Within r2SCAN, the (101) surface of MgSc4Zr (P4/mmm) (12.4 Å film) is found to have a surface energy of 1.4 J/m^2.
Within MACE-MPA-0 (machine-learned potential), the Be2Hf (11-20) surface (No. 191) (film 11.3 angstroms in thickness) is found to have a surface energy of 2.1 J/m^2.
Within PET-OMAD-S (machine-learned potential), the YZn3 (0 0 1) surface (No. 62) (film 9.9 angstroms in thickness) is found to have a surface energy of 1.1 J/m^2.
Within HSE06, the (001) surface of Sr2FeO3 (Immm) (12.4 Å film) (remark: doubtful: it includes the strain energy of another functional's geometry) is found to have a surface energy of 0.7 J/m^2.
the Sr4RhAg (1 1 0) surface (No. 15) (film 14.3 angstroms in thickness) was studied in r2SCAN+D3(BJ)-ATM, where its surface energy equals 0.5 J/m^2.
the Au2Sb (11-20) surface (No. 194) (film 4.2 angstroms in thickness) was studied in r2SCAN+SOC (remark: doubtful: it includes the strain energy of another functional's geometry), where its surface energy equals 0.5 J/m^2.
Within AM05, the La2RhSe (11-20) surface (No. 166) (film 4.1 angstroms in thickness) (remark: doubtful: it includes the strain energy of another functional's geometry) is found to have a surface energy of 0.9 J/m^2.
Within r2SCAN, the BaIn4Sb2 (0 1 0) surface (No. 12) (film 5.1 angstroms in thickness) (remark: doubtful: it includes the strain energy of another functional's geometry) is found to have a surface energy of 0.4 J/m^2.
Within PET-MAD-S 1.6 (machine-learned potential), the TiTaWRu (1 1 0) surface (No. 99) (film 13.3 angstroms in thickness) is found to have a surface energy of 3.0 J/m^2.
Within r2SCAN+SOC, the CaIr2Zn4 (1 0 1) surface (No. 139) (film 4.1 angstroms in thickness) (remark: doubtful: it includes the strain energy of another functional's geometry) is found to have a surface energy of 1.4 J/m^2.
the ScHfRhCo (1 1 0) surface (No. 216) (film 6.7 angstroms in thickness) was studied in HISS (remark: doubtful: it includes the strain energy of another functional's geometry), where its surface energy equals 2.0 J/m^2.
the In2Ga4As3Sb3 (10-10) surface (No. 157) (film 6.4 angstroms in thickness) was studied in PET-OMat-S+D3(BJ) (machine-learned potential), where its surface energy equals 0.6 J/m^2.
Within MACE-MPA-0 (machine-learned potential), the Ta8Cr (1 1 0) surface (No. 139) (film 20.6 angstroms in thickness) is found to have a surface energy of 2.3 J/m^2.
the Rh2Zn4GeSi (11-20) surface (No. 187) (film 8.1 angstroms in thickness) was studied in HSE06 (remark: doubtful: it includes the strain energy of another functional's geometry), where its surface energy equals 1.3 J/m^2.
the AgAs2 (1 0 0) surface (No. 14) (film 11.7 angstroms in thickness) was studied in LDA (remark: doubtful: it includes the strain energy of another functional's geometry), where its surface energy equals 0.5 J/m^2.
the rock-salt NpTe (1 1 0) surface (film 12.9 angstroms in thickness) was studied in LDA, where its surface energy equals 1.2 J/m^2.
Within PBEsol, the TiIrZn2 (1 1 0) surface (No. 216) (film 6.5 angstroms in thickness) (remark: doubtful: the cell's symmetry or starting geometry may have kept it from a lower structure) is found to have a surface energy of 1.8 J/m^2.
Within LDA, the (10-10) surface of Y3RhIn2Al3 (P-62m) (12.3 Å film) (remark: doubtful: it includes the strain energy of another functional's geometry) is found to have a surface energy of 1.4 J/m^2.
Within r2SCAN, the PtNi4Cu4 (1 0 0) surface (No. 139) (film 3.8 angstroms in thickness) (remark: doubtful: the reference from which the result counts may be unsound) is found to have a surface energy of 2.1 J/m^2.
the Tl2MnSnCl6 (11-20) surface (No. 148) (film 14.8 angstroms in thickness) was studied in r2SCAN (remark: not the ground state), where its surface energy equals 0.1 J/m^2.
Within r2SCAN+D4, the CuInS2 (11-20) surface (No. 160) (film 7.8 angstroms in thickness) is found to have a surface energy of 0.5 J/m^2.
Within WC, the MnFe3PtNi3 (1 1 0) surface (No. 99) (film 5.5 angstroms in thickness) (remark: doubtful: it includes the strain energy of another functional's geometry) is found to have a surface energy of 2.6 J/m^2.
Within HSE12s+SOC, the MgPt2Al (1 1 0) surface (No. 123) (film 8.2 angstroms in thickness) (remark: doubtful: it includes the strain energy of another functional's geometry) is found to have a surface energy of 1.6 J/m^2.
Within PBEsol, the FeNiGe (10-10) surface (No. 194) (film 10.4 angstroms in thickness) (remark: not the ground state) is found to have a surface energy of 1.8 J/m^2.